Ca1 Ga1 Pt2 Sr1 (space group #44); DFT-HSE06; lowest zone-center optical phonon frequency (negative if imaginary): 85.23 cm^-1
TiS2 (space group Pbca); GFN1-xTB (tight binding); lowest zone-center optical phonon frequency (negative if imaginary): 95.47 cm^-1
Au1 Ga1 Se2 (space group #84), (110) biaxial strain, ε = +1%; DFT-HSE06; lowest zone-center optical phonon frequency (negative if imaginary): 43.76 cm^-1
Al1 Zn3 (space group #166), (0001) biaxial strain, ε = -3%; DFT-PBEsol; lowest zone-center optical phonon frequency (negative if imaginary): 101.1 cm^-1
MgTe2 (space group Pnnm); DFT-r2SCAN; lowest zone-center optical phonon frequency (negative if imaginary): 39.72 cm^-1; isotropic average of the lattice thermal conductivity tensor at 300 K: 4.001 W/mK; directionally averaged lattice thermal conductivity at 300 K without isotope scattering: 4.149 W/mK
ordered Ga0.5Al0.5P0.75Sb0.25 (space group #160); DFT (LDA); lowest zone-center optical phonon frequency (negative if imaginary): 48.31 cm^-1
ordered Cd0.8Zn0.2Se0.4Te0.6 (space group #44); PET-OMat-S (machine-learned potential); lowest zone-center optical phonon frequency (negative if imaginary): 31.29 cm^-1
Hg7Se6Te (space group R3m); DFT-PBEsol; lowest zone-center optical phonon frequency (negative if imaginary): 13.35 cm^-1
Ag1 O1 Te1 (space group #1); DFT-PBEsol; lowest zone-center optical phonon frequency (negative if imaginary): 31.06 cm^-1
Co3 S4 Ta1 (space group #215); BEEF-vdW (remark: not the ground state; doubtful: the cells may be in different spin or electronic states, so their differences needn't come from the stated change); lowest zone-center optical phonon frequency (negative if imaginary): 91.84 cm^-1
Fe6ZnSi (space group P4/mmm); DFT-r2SCAN; lowest zone-center optical phonon frequency (negative if imaginary): 67.50 cm^-1
PbLaO2F (space group P21/m); DFT-r2SCAN; lowest zone-center optical phonon frequency (negative if imaginary): 58.77 cm^-1; average high-frequency dielectric constant: 3.880; polarization-averaged long-wavelength refractive index: 1.970
Rh7 Ti1 (space group #225), (001) biaxial strain, ε = +3%; DFT-r2SCAN; lowest zone-center optical phonon frequency (negative if imaginary): 95.03 cm^-1
hexagonal BN; DFT (LDA); lowest zone-center optical phonon frequency (negative if imaginary): 40.50 cm^-1
NbCu (space group P4/mmm); DFT (LDA); lowest zone-center optical phonon frequency (negative if imaginary): 182.5 cm^-1
RbLuTe2 (space group P63/mmc); PET-MAD-S 1.6 (machine-learned potential); lowest zone-center optical phonon frequency (negative if imaginary): 26.48 cm^-1; isotropic average of the lattice thermal conductivity tensor at 300 K: 2.660 W/mK; κ_L perpendicular to c at 300 K: 3.176 W/mK; c-axis κ_lat at 300 K: 1.628 W/mK; directionally averaged lattice thermal conductivity at 300 K without isotope scattering: 2.692 W/mK
Mg1 O3 V1 (space group #63), +1.6% (100) biaxial strain, out-of-plane dimension fixed; DFT-HSE06; lowest zone-center optical phonon frequency (negative if imaginary): 115.3 cm^-1
Ti4CO (space group P2/m); DFT-PBEsol; lowest zone-center optical phonon frequency (negative if imaginary): 177.5 cm^-1
In3Al3NP5 (space group P3m1), at 4.5 GPa; DFT-r2SCAN; lowest zone-center optical phonon frequency (negative if imaginary): 37.66 cm^-1
gamma-MoC (space group #187), +3% (10-10) biaxial strain, out-of-plane dimension fixed; DFT-PBEsol; lowest zone-center optical phonon frequency (negative if imaginary): 446.6 cm^-1
C1 Si5 (space group #156), (0001) biaxial strain, ε = -1.6%; DFT-r2SCAN; lowest zone-center optical phonon frequency (negative if imaginary): 108.5 cm^-1
Mg2 O4 Si1 (space group #122), pressure: 1.5 GPa; r2SCAN+D3(BJ)-ATM; lowest zone-center optical phonon frequency (negative if imaginary): 141.7 cm^-1; average high-frequency dielectric constant: 2.678; polarization-averaged long-wavelength refractive index: 1.636; birefringence n_∥ − n_⊥ relative to the optic axis: -0.016; vs measured: Mg2 O4 Si1 (forsterite) at ambient pressure: refractive index 1.67 (at 589 nm, single value for birefringent crystal); Mg2 O4 Si1 (forsterite, Pnma) at ambient pressure: size of the birefringence 0.035 (at 589 nm, gamma minus alpha)
Y2Ag3 (space group I4/mmm), on the lattice of Sc2Ag3; DFT-r2SCAN; lowest zone-center optical phonon frequency (negative if imaginary): 103.2 cm^-1
B2 C1 Te1 (space group #122); DFT (LDA); lowest zone-center optical phonon frequency (negative if imaginary): 175.8 cm^-1